Formula  Symmetry  Case  Theory  Remark  Energy of formation [eV]
HfB2 (hafnium diboride)  No. 191  neutral Vac_B, removed B referred to the pure element  RPBE on rescaled r2SCAN geometries  not checked against measurements  2.72
TiTaN2  I41/amd  neutral Ta vacancy, reconstructed, with one Ti atom moved from its own site to a site of Ta, removed Ta referred to the pure element  PBEsol on rescaled r2SCAN geometries  not checked against measurements; the real crystal is probably full of vacancies, unlike this ideal one  0.64